When orthorhombic KMnPO4·H2O in #31 is calculated with r²SCAN+U, the conduction-band density-of-states effective mass is 0.48 m_e, the Nc at 300 K is 8.3e+18 cm^-3, the energy of the next same-spin conduction band above the lowest conduction band is 1.02 eV, the effective mass (holes) is 14 m_e, the hole DOS mass mdh is 15 m_e and the hole effective density of states (Nv) at 300 K is 1.4e+21 cm^-3.